Simulation summary

Within HSE06 with spin-orbit coupling, AgLuOSe (Ibca, #73) is found to have an excess of the least direct gap over the band gap by HSE06 with spin-orbit coupling of 0.00 eV and a narrowing of HSE06's band gap by spin-orbit coupling of 0.06 eV.
Tl2HgGeTe4 (I-42m) was studied in HSE06 with spin-orbit coupling, where its excess of the least direct gap over the band gap by HSE06 with spin-orbit coupling equals 0.23 eV and its narrowing of HSE06's band gap by spin-orbit coupling equals 0.08 eV.